Computed values

interstitial H at the asymmetric 52.2° grain boundary (3 -4 0)/(2 -11 10) (Σ75) in fcc Cu, site ranked 18 of 151 from the most stable by a learned potential, 1.04 solute atoms per nm² by PBEsol + Landauer transport (remark: the same calculation in r2SCAN missed its lab check on pure metals' clean boundaries; may depend on the cell's size) -> increase in resistance-area product over the clean boundary 0.012 fΩ m², area-normalized resistance 0.207 fΩ m², mean electron reflection probability 19.5 %, areal Landauer conductance 0.9414 ×10¹⁵ S/m²
O at the Σ3 (112)[1-10] symmetric tilt grain boundary (coherent twin) in bcc Mo, interstitial, 1.37 solute atoms per nm² by r2SCAN + Landauer transport (remark: this method missed its lab check on pure metals' clean boundaries; may not be converged) -> increase in resistance-area product over the clean boundary 0.095 fΩ m², area-normalized resistance 0.755 fΩ m², mean electron reflection probability 47.6 %, areal Landauer conductance 0.6294 ×10¹⁵ S/m²
interstitial C at the (8 9̄ 1 5)/(4 3̄ 1̄ 1̄5) asymmetric grain boundary (86°) of hcp Ru, ML-potential energy ranking 17 of 84 (1 = lowest energy), solute loading 0.97 atoms per nm² by PBEsol + Landauer transport (remark: the same calculation in r2SCAN missed its lab check on pure metals' clean boundaries) -> increase in resistance-area product over the clean boundary -0.015 fΩ m², area-normalized resistance 0.800 fΩ m², average electron reflection coefficient, incident from the (8 9̄ 1 5) grain 53.7 %, average electron reflection coefficient, incident from the (4 3̄ 1̄ 1̄5) grain 59.6 %, areal Landauer conductance 0.7077 ×10¹⁵ S/m²